With DFT (r2SCAN), we obtain for an In atom (bonded to 6 O and 1 H; to 6 O without the defect; 2.06 Å from the defect) at an O vacancy with one H 2.7 Å away (charge -1; as H on metal; the missing O was bonded to 3 In and 1 Zn; the metals nearest to the vacant site are In at 1.5 Å, In at 2.1 Å, Zn at 2.2 Å, In at 2.4 Å and In at 3.7 Å) in amorphous In-Zn oxide (In:Zn = 2:1) (remark: not checked against measurements; a learned potential made the glass; it may ionize in a larger cell; metals trap two of the electrons, and in HSE06 such forms are almost never as stable as charge +1; without the cell's charged background, about 0.2 eV higher per unit of positive charge; with the core hole its sign may differ) an In 1s binding energy shift in the initial-state approximation, relative to the In mean in the pristine film of 0.13 eV and a change in the atom's initial-state In 1s binding energy on introducing the defect of -0.09 eV.